First-principles data

formula; space group; system; functional; remark; surface energy [J/m2]
RhPt (110) surface; P4/nmm; 7.7 Å film; HSE06 hybrid DFT; doubtful: it includes the strain energy of another functional's geometry; 2.39
In2PAs (010) surface; Pmn2_1; 17.0 Å film; GGA-PBEsol; -; 0.56
ScHfSn (100) surface; P4/nmm; 12.5 Å film; HISS; doubtful: it includes the strain energy of another functional's geometry; 1.75
TaNbWMo (110) surface; P4mm; 9.0 Å film; r²SCAN+SOC; doubtful: it includes the strain energy of another functional's geometry; 2.89
HfZr2TiN4 (11-20) surface; P3m1; 4.6 Å film; r²SCAN+SOC; doubtful: it includes the strain energy of another functional's geometry; 2.57
YbNiAl (10-10) surface; P-62m; 11.4 Å film; SevenNet-0 (machine-learned potential); -; 0.89
In5Al (100) surface; Cmmm; 10.1 Å film; GGA-PBEsol; -; 0.41
SrRhAuGa2 (110) surface; P4/nmm; 8.7 Å film; rev-vdW-DF2; doubtful: it includes the strain energy of another functional's geometry; 1.18
Ru3PtGa4 (10-10) surface; R-3m; 4.9 Å film; r2SCAN meta-GGA; -; 2.07
RhGa4 (101) surface; P-42_1c; 7.9 Å film; r2SCAN meta-GGA; doubtful: the cells may differ in a second way, such as a distortion that only some of them made, so their differences needn't come from the stated change; 0.45
Yb2OS2 (010) surface; P2_1/c; 6.7 Å film; GAM; doubtful: it includes the strain energy of another functional's geometry; 0.96
FePt3 (0001) surface; P6_3/mmc; 8.9 Å film; MACE-MPA-0 (machine-learned potential); -; 1.58